When thorium magnesium silicide (ThMg2Si2) [P-3m1, #164] is calculated with DFT (r2SCAN), the shear modulus is 52 GPa and the Young's modulus is 127 GPa.
When calcium cadmium oxide (Ca13Cd4O17) [P4/mmm, #123] (ion: Cu, by: interstitial, directions: 1) is calculated with a learned potential (on structures that it relaxed and DFT didn't), the migration barrier for interstitial Cu along the easiest path, by a learned potential is 3.13 eV.